Simulation summary

We ran MACE-MPA-0+D3(BJ) (machine-learned potential) on Ga3AlO6 (space group #8) and found that its volume is 10 Å³/atom.